Calculated properties

* Ga-Zn-O in the amorphous phase (Ga:Zn at. ratio 2:1), Ga atom (bonded to 4 O; 1.71 Å from the defect) at an O vacancy (charge +2; the missing O was bonded to 3 Ga; nearest metals Ga at 1.7 Å, Ga at 1.9 Å, Ga at 2.5 Å, Ga at 3.3 Å and Zn at 3.3 Å): HSE06 on r2SCAN geometries (remark: such values missed their lab check; a learned potential made the glass; includes a lasting rearrangement of the glass) quadrupole coupling C_Q of ⁷¹Ga 18.0 MHz
* β-Si3N4(0001) surface with OH and NH densities of 6.0 and 6.0 per nm², after 4.0 HF per nm² were adsorbed, surface unit cell of 1.50 nm²: r2SCAN+rVV10 (remark: a rebuilt layer, which a real surface needn't reach; the starting surface has a lower form) mean Bader charge before the modification (lifted surface N bonded to 1 H of the added atoms) -2.01 e, mean Bader charge after the modification (lifted surface N bonded to 1 H of the added atoms) -1.12 e
* initially clean Ru(0001) with 1.3 F atoms added per nm², recoil ejection of F from the surface, topmost F, bonded to 3 Ru atoms of the slab, initial velocity along the outward normal, 0.76 nm² supercell, T = 0 K: r2SCAN+rVV10 on r2SCAN geometries (remark: the same calculation in r2SCAN missed its lab check on differences between elements' cohesive energies) frozen-atom removal energy (to take neutral F far away with every atom frozen) 4.26 eV
* Ga-Zn-O in the amorphous phase (Ga:Zn at. ratio 5:1), Ga atom (with a share of the trapped electrons; neighbours O at 1.84, 1.87 and 1.98 Å; nearest metal Ga at 2.43 Å; 1.54 Å from the defect) at an O vacancy holding one H (charge -1; as H on metal; the missing O was bonded to 3 Ga; nearest metals Ga at 1.5 Å, Ga at 1.5 Å, Ga at 1.8 Å, Ga at 3.3 Å and Ga at 3.5 Å): r²SCAN (remark: such values missed their lab check; a learned potential made the glass; metals trap two of the electrons) quadrupole coupling C_Q of ⁷¹Ga 20.6 MHz, field-gradient asymmetry η 0.74
* polar orthorhombic (Pca21) Hf0.5Zr0.5O2 with Sr on 3.12% of the cation sites and compensating vacancies on 1.56% of the O sites, Zr16Hf15SrO63 SQS supercell, one configuration, matched to the polar phase's (001) plane at -2% biaxial strain, own lowest-energy orientation: HSE06 on r2SCAN+rVV10 geometries (remark: not checked against measurements) highest filled level relative to the polar Pca21 film's (aligned at the anions) -0.04 eV, lowest empty level relative to the polar Pca21 film's (aligned at the anions) -0.08 eV
* pre-reactive complex of the abstraction AlF3 + GeH3 → AlF2 + GeH3F in the gas phase, total electron spin 1/2: ωB97X-D3(BJ) Al-F distance (bond that the reaction breaks) 1.65 Å, Al-F Mayer bond order (bond that the reaction breaks) 1.09, Ge-F distance (bond that the reaction forms) 3.37 Å, Ge-F Mayer bond order (bond that the reaction forms) 0.00
* diamond-cubic Ge (space group Fd-3m), N on Ge's site next to Si on Ge's site, at the measured lattice, charge -1, Cs symmetry, atom: the defect's Si, with 1 N and 3 Ge as neighbours: r²SCAN on-site force constant (stiffest axis, with all other atoms held) 19.0 eV/Å², on-site force constant (middle axis, with all other atoms held) 11.7 eV/Å², on-site force constant (softest axis, with all other atoms held) 10.7 eV/Å²
* titanium (space group P6_3/mmc), isolated [2-1-10] nanowire with a diameter of 1.16 nm, made, 18 atoms/cell: PBEsol on rescaled r2SCAN geometries (remark: partly reconstructed from the ideal cut; a lower magnetic state may have been missed; another spin state competes) density of states at the Fermi level 1.48 states/(eV atom)
* ordered Mg0.125Zn0.875Se (space group F-43m), Zn-site Au, atomically ordered alloy, substitution at the 4b Wyckoff site, 4 neighbouring Se atoms, average site–Se distance 2.47 Å: HSE06 (remark: a charge may not be stable) emission width at 300 K (electron capture at charge 0) 0.25 eV
* monoclinic zirconium oxide, Zr-site vanadium, charge +2, spin 1/2, about C1 symmetry, nucleus: Zr with 7 O at 2.03 to 2.23 Å, 2.22 Å from the atom with the most spin: DD-PBE0 on HSE06 geometries (remark: hardly checked against measurements for such a metal; a lower, rearranged state exists; the isotropic part is numerically unsure by about 3 MHz; the isotropic part lacks core polarization) isotropic ⁹¹Zr hyperfine coupling a 8.59 MHz
* 4H-silicon carbide, H interstitial defect neighboring a Si-on-C antisite, quasi-cubic (k) C site, total magnetic moment 0 μB for q = +1 and 1 μB for q = 0, metastable configuration for q = 0: DD-r2SCAN (remark: one charge is never the lowest (negative U); such barriers missed their lab check, and real ones can be far lower) classical capture barrier from the configuration-coordinate curves (electron capture at charge +1) 0.28 eV, Marcus capture barrier (electron capture at charge +1) 0.09 eV, classical capture barrier from the configuration-coordinate curves (hole capture at charge 0) 0.92 eV, Marcus capture barrier (hole capture at charge 0) 1.04 eV
* polar orthorhombic (Pca21) HfO2 with Er on 6.25% of the cation sites and compensating vacancies on 1.56% of the O sites, (001) film at 0% biaxial strain, one quasi-random Hf30Er2O63 cell, uniform polarization reversal with oxygen crossing the cation planes, through Pbcm: r2SCAN+rVV10 (remark: this method missed its lab check; real films switch at far lower fields) intrinsic coercive field from the path's steepest slope (forward) 18.9 MV/cm, intrinsic coercive field from the path's steepest slope (backward) 18.3 MV/cm
* hydrogen interstitial defect in a-In-Sb-O, In/Sb = 5/1: DD-PBE0 (remark: a learned potential made the glass; not checked against measurements; some of its traps are shallow in r2SCAN, and may ionise in a larger cell) standard deviation over sites of the energy as a hydroxyl beside two trapped electrons less that as a hydride (charge -1) 0.32 eV
* bare Cu(111), Zr atom (bonded to 4 N, and to Cu of the surface) of intact adsorbed Zr(NMe2)4, coverage 0.67 per nm²: r2SCAN ΔSCF on r2SCAN+rVV10 geometries (remark: not checked against measurements; less sure for a transition metal in a compound) core-level Zr 3d5/2 binding-energy shift (relative to Zr bonded to 4 N in gaseous Zr(NMe2)4, after adding the adsorbate-free surface's work function) 0.03 eV, initial-state part of the Zr 3d5/2 shift (relative to Zr bonded to 4 N in gaseous Zr(NMe2)4, after adding the adsorbate-free surface's work function) 2.01 eV, final-state (screening) part of the Zr 3d5/2 shift (relative to Zr bonded to 4 N in gaseous Zr(NMe2)4, after adding the adsorbate-free surface's work function) -1.98 eV
* V_O filled by one H in amorphous In-Sn-O, In:Sn = 1:1, 4 electron-trapping sites sampled, Fermi level at the CBM: HSE06 (relaxed in HSE06) (remark: a learned potential made the glass; not checked against measurements) share of sites whose stable charge is +1 100 %
* rutile germanium oxide, Ge-site Co, charge -2, spin 3/2, about D2h symmetry, nucleus: Co with 6 O at 2.01 Å, part of the defect and with the most spin: HSE06 (remark: transition-metal guests' couplings missed their lab check; the orbital term is left out, and may be large) principal ⁵⁹Co hyperfine value (smallest in size) -123 MHz, principal ⁵⁹Co hyperfine value (middle in size) -153 MHz, principal ⁵⁹Co hyperfine value (largest in size) -236 MHz, core-polarization part of the isotropic ⁵⁹Co hyperfine coupling -231 MHz
* clean RuAl(110) surface, ordered monolayer of the phosphonic acid C10H6F17O3P (R-PO(OH)2 → RPO3H* + ½ H2, R = 1H,1H,2H,2H-perfluorodecyl), molecules packed at 3.19 per nm², 2 to a cell: r2SCAN+rVV10 on rev-vdW-DF2 geometries (remark: this kind of calculation missed its lab check; r2SCAN+rVV10's magnetism here may be an artefact; such changes were mostly too negative) change in work function on coating -0.13 eV
* silicon dioxide (space group P4_12_12), low cristobalite, (010)[100] shear, all other stress components relaxed: r²SCAN (remark: not checked against measurements; approximate; only a few wavevectors were tested) true stress at the first instability (an elastic one) 16.1 GPa, engineering shear strain at the first instability 53.3 %
* amorphous indium gallium zinc oxide with an atomic ratio of In:Ga:Zn = 1:1:2, O atom (of a hydroxyl; neighbours In at 2.18 Å (which has 6 O), In at 2.19 Å (6 O); H at 0.970 Å; 0.97 Å from the defect) at interstitial H (charge +1; as a hydroxyl; nearest metals In at 2.7 Å, In at 2.8 Å, Zn at 2.9 Å, Zn at 2.9 Å and Ga at 3.1 Å): LAK on r2SCAN geometries (remark: such values missed their lab check; a learned potential made the glass) quadrupole coupling C_Q of ¹⁷O -6.71 MHz, field-gradient asymmetry η 0.69
* Sn at the coincidence interface of Cu(111) with two sheets of 2H-MoS2, solute occupying the most open Cu site, one per 1.04 nm², surface cells matched 19:12, rotated by 6.6°, MoS2 strained -0.2% and -0.2%: r2SCAN+rVV10 (remark: not checked against measurements; an idealized interface, with no sites tried inside the MoS2) segregation energy from a substitutional site in bulk Cu (negative if bound) 0.18 eV
* tetragonal (P42/nmc) Hf0.5Zr0.5O2 with Y on 6.25% of the cation sites and W on 3.12% of the cation sites, stress-free, one quasi-random Zr15Hf14Y2WO64 cell: r2SCAN+rVV10 mean Bader charge of Y 2.26 e, mean Bader charge of Hf 2.74 e, mean Bader charge of Zr 2.70 e, mean Bader charge of W 3.09 e, mean Bader charge of O -1.35 e
* ScAl (space group Pm-3m), dissolved Mn, rich limits set by the pure elements or spontaneous vacancies, ignoring other compounds: PBEsol on r2SCAN geometries (remark: the same calculation in r2SCAN missed its lab check; this route is in doubt) equilibrium activation energy of diffusion by Sc vacancies, from its most stable site (Sc-rich) 4.20 eV, equilibrium activation energy of diffusion by Al vacancies, from its most stable site (Sc-rich) 3.34 eV, equilibrium activation energy of diffusion by Sc vacancies, from its most stable site (Al-rich) 1.92 eV, equilibrium activation energy of diffusion by Al vacancies, from its most stable site (Al-rich) 4.80 eV
* interstitial H near the interface of amorphous Al2O3 on ZnO(11-20), 5.5 Å into ZnO from interface 1, bonded to 1 O in charge state +1 and to 3 Zn in charge state -1: HSE06 (remark: one site in one model; one charge is only metastable; this method missed its lab check) transition level above valence band of ZnO (+1/0) 4.26 eV, transition level below conduction band of ZnO (+1/0) -1.74 eV, transition level above valence band of amorphous Al2O3 (+1/0) 4.03 eV, transition level below conduction band of amorphous Al2O3 (+1/0) 1.41 eV, transition level above valence band of ZnO (+1/-1) 3.16 eV, transition level below conduction band of ZnO (+1/-1) -0.64 eV
* Si dangling bond (backed by two Si and one Ge) with N in place of the Si near the interface of SiO2 on Si0.75Ge0.25(110) strained to Si, in the Si0.75Ge0.25, 0.9 Å away from interface 2: HSE06 (remark: one site in one model; shallow levels aren't counted) stable charge across the gap of Si0.75Ge0.25 0.00 e